Calculated properties

## SnPbSi6C4Ge4 (space group Pm)
DFT (PBE) results
remark: doubtful: the cell and its end members may not have kept one structure
SnSi3C2Ge2–PbSi3C2Ge2 mixing energy (Pm endmembers as reference): 42.00 meV/atom